Calculated properties

Calculations on AuAlSn in #12 with r2SCAN yield an interband part of Im ε(ω) at a photon energy of 0.5 eV of 69, an interband part of Im ε(ω) at a photon energy of 0.75 eV of 58, an interband part of Im ε(ω) at a photon energy of 1 eV of 47, an interband part of Im ε(ω) at a photon energy of 1.25 eV of 55, an interband part of Im ε(ω) at a photon energy of 1.5 eV of 52 and an interband part of Im ε(ω) at a photon energy of 2 eV of 36.
With r2SCAN, we obtain for Sc4Au2ZnGa in #166 an interband part of Im ε(ω) at a photon energy of 3 eV of 11 and an interband part of Im ε(ω) at a photon energy of 5 eV of 7.3.
With r2SCAN, we obtain for CaLaNi2Al4 in #38 an interband part of Im ε(ω) at a photon energy of 3 eV of 12 and an interband part of Im ε(ω) at a photon energy of 5 eV of 7.7.
Calculations on Ra2Yb(BO3)2 in #12 with r2SCAN yield an interband part of Im ε(ω) at a photon energy of 0.5 eV of 0.35, an interband part of Im ε(ω) at a photon energy of 0.75 eV of 0.40, an interband part of Im ε(ω) at a photon energy of 1 eV of 0.74, an interband part of Im ε(ω) at a photon energy of 1.25 eV of 1.1, an interband part of Im ε(ω) at a photon energy of 1.5 eV of 1.6 and an interband part of Im ε(ω) at a photon energy of 2 eV of 1.3.
Calculations on HfZr2Ni in #63 with r2SCAN yield an interband part of Im ε(ω) at a photon energy of 0.5 eV of 66, an interband part of Im ε(ω) at a photon energy of 0.75 eV of 56, an interband part of Im ε(ω) at a photon energy of 1 eV of 48, an interband part of Im ε(ω) at a photon energy of 1.25 eV of 43, an interband part of Im ε(ω) at a photon energy of 1.5 eV of 36 and an interband part of Im ε(ω) at a photon energy of 2 eV of 23.
Calculations on CoTe2 in P63mc with r2SCAN+rVV10 yield an interband part of Im ε(ω) at a photon energy of 0.5 eV of 19, an interband part of Im ε(ω) at a photon energy of 0.75 eV of 26, an interband part of Im ε(ω) at a photon energy of 1 eV of 23, an interband part of Im ε(ω) at a photon energy of 1.25 eV of 34, an interband part of Im ε(ω) at a photon energy of 1.5 eV of 20 and an interband part of Im ε(ω) at a photon energy of 2 eV of 16.
Calculations on Mg3PtAl3Ge2 in #189 with r2SCAN yield an interband part of Im ε(ω) at a photon energy of 0.5 eV of 2.9, an interband part of Im ε(ω) at a photon energy of 0.75 eV of 13, an interband part of Im ε(ω) at a photon energy of 1 eV of 17, an interband part of Im ε(ω) at a photon energy of 1.25 eV of 12, an interband part of Im ε(ω) at a photon energy of 1.5 eV of 20 and an interband part of Im ε(ω) at a photon energy of 2 eV of 29.
Calculations on Tc3NiP4 in #6 with r2SCAN yield an interband part of Im ε(ω) at a photon energy of 0.5 eV of 27, an interband part of Im ε(ω) at a photon energy of 0.75 eV of 20, an interband part of Im ε(ω) at a photon energy of 1 eV of 19, an interband part of Im ε(ω) at a photon energy of 1.25 eV of 20, an interband part of Im ε(ω) at a photon energy of 1.5 eV of 23 and an interband part of Im ε(ω) at a photon energy of 2 eV of 20.
Calculations on SrAu2GaGe in P4/nmm with r2SCAN yield an interband part of Im ε(ω) at a photon energy of 0.5 eV of 45, an interband part of Im ε(ω) at a photon energy of 0.75 eV of 35, an interband part of Im ε(ω) at a photon energy of 1 eV of 25, an interband part of Im ε(ω) at a photon energy of 1.25 eV of 19, an interband part of Im ε(ω) at a photon energy of 1.5 eV of 14 and an interband part of Im ε(ω) at a photon energy of 2 eV of 18.
Calculations on CaLaRh2Al in #44 with r2SCAN yield an interband part of Im ε(ω) at a photon energy of 3 eV of 14 and an interband part of Im ε(ω) at a photon energy of 5 eV of 5.6.
Calculations on RhPd2Sb4 in #12 with r2SCAN yield an interband part of Im ε(ω) at a photon energy of 3 eV of 14 and an interband part of Im ε(ω) at a photon energy of 5 eV of 6.4.
Calculations on Y4S3 in #166 with r2SCAN+rVV10 yield an interband part of Im ε(ω) at a photon energy of 3 eV of 2.7 and an interband part of Im ε(ω) at a photon energy of 5 eV of 3.3.